First-principles data

When a defect pair of magnesium-site boron and oxygen-site fluorine (BMg–FO) in MgO (charge -1, spin 1/2, about Cs symmetry, nucleus: Mg with 5 O at 2.02 to 2.42 Å and 1 B at 2.25 Å, 2.25 Å from the atom with the most spin) is calculated with r2SCAN on HSE06 geometries, the CQ(²⁵Mg) is -11.5 MHz and the integrated spin magnetization in the atom's Voronoi volume is 0.084 electrons.